P21/c Hf<sub>0.5</sub>Zr<sub>0.5</sub>O<sub>2</sub> co-doped with 3.12% Y on the cation sublattice and 1.56% H on the anion sublattice (relaxed lattice parameters and positions (zero stress), one Zr<sub>16</sub>Hf<sub>15</sub>YO<sub>63</sub>H SQS, no configurational averaging) was studied in DFT (PBEsol) (remark: not checked against measurements), where its ε<sub>∞</sub> (mean) equals 5.11.

Within r2SCAN meta-GGA, Pca2_1 ZrO<sub>2</sub>:(La,Ti) with 12.5% La and 6.25% Ti on the cation sublattice and 3.12% charge-compensating V_O on the O sublattice (relaxed lattice parameters and positions (zero stress), one Zr<sub>26</sub>La<sub>4</sub>Ti<sub>2</sub>O<sub>62</sub> SQS, no configurational averaging) (remark: not checked against measurements; the polar phase is strongly distorted) is found to have an ε<sub>∞</sub> (mean) of 5.00.